MACE-MPA-0+D3(BJ) (machine-learned potential) run on Mg2ScGa3O8 (Cm), +1.5% biaxial strain in the (001) plane, other dimensions held finished: energy relative to the unstrained cell = 5.209 meV/atom, mean in-plane stress, positive in tension = 4.840 GPa
MACE-MPA-0 (machine-learned potential) run on V6PtPd (P4/mmm), +1% biaxial strain in the (001) plane finished: energy relative to the unstrained cell = 1.224 meV/atom, mean in-plane stress, positive in tension = 1.410 GPa
PET-OMat-S (machine-learned potential) run on HfNb2CN2 (P3m1), -1% biaxial strain in the (11-20) plane finished: energy relative to the unstrained cell = 3.276 meV/atom, mean in-plane stress, positive in tension = -4.657 GPa
MACE-MPA-0 (machine-learned potential) run on tetragonal perovskite BaTiO3, +0.5% biaxial strain in the (100) plane finished: energy relative to the unstrained cell = 0.356 meV/atom, mean in-plane stress, positive in tension = 0.835 GPa
PET-OMat-S (machine-learned potential) run on FeSi-type RuSi, +3% uniaxial strain along [111], other dimensions held finished: energy relative to the unstrained cell = 12.83 meV/atom, uniaxial stress, positive in tension = 9.883 GPa
PET-MAD-S 1.6+D3(BJ) (machine-learned potential) run on PHF2 (P212121), -1% biaxial strain in the (001) plane finished: energy relative to the unstrained cell = 0.209 meV/atom, mean in-plane stress, positive in tension = -0.259 GPa
PET-OMAD-S (machine-learned potential) run on Ir2Pd (I4/mmm), -3% uniaxial strain along [001] finished: energy relative to the unstrained cell = 12.47 meV/atom, uniaxial stress, positive in tension = -9.363 GPa
rigid-ion Morse (force field) run on Mg4ZnO5 (R-3m), -1.5% biaxial strain in the (10-10) plane finished: energy relative to the unstrained cell = 4.774 meV/atom, mean in-plane stress, positive in tension = -5.557 GPa
RPBE run on In2AlN3 (Cmc21), -3% uniaxial strain along [010], other dimensions held finished: energy relative to the unstrained cell = 9.351 meV/atom, uniaxial stress, positive in tension = -7.008 GPa
r2SCAN run on Sc2AlN3 (P-3m1), -1.6% uniaxial strain along [0001] finished: energy relative to the unstrained cell = 4.112 meV/atom, uniaxial stress, positive in tension = -7.601 GPa
PET-OMat-S (machine-learned potential) run on HfTaPd2Si4 (Pm), +1% biaxial strain in the (100) plane finished: energy relative to the unstrained cell = 1.876 meV/atom, mean in-plane stress, positive in tension = 1.696 GPa
PBE run on In7AlN8 (Pm), +0.5% biaxial strain in the (001) plane finished: energy relative to the unstrained cell = 0.511 meV/atom, mean in-plane stress, positive in tension = 1.217 GPa
PET-OMAD-S (machine-learned potential) run on PbSbAsO6 (P312), -2.4% biaxial strain in the (0001) plane finished: energy relative to the unstrained cell = 14.57 meV/atom, mean in-plane stress, positive in tension = -7.120 GPa
r²SCAN+D3(BJ) run on BiSbTe3 (P3m1), +1.5% uniaxial strain along [11-20] finished: energy relative to the unstrained cell = 1.235 meV/atom, uniaxial stress, positive in tension = 0.782 GPa
LAK run on Cs2SnGeI6 (P4/m), -3% uniaxial strain along [001], other dimensions held (remark: doubtful: it includes the strain energy of another functional's geometry) finished: energy relative to the unstrained cell = 9.549 meV/atom
PBEsol run on SnGe2SeTe2 (P3m1), -0.75% biaxial strain in the (0001) plane finished: energy relative to the unstrained cell = 0.863 meV/atom, mean in-plane stress, positive in tension = -0.683 GPa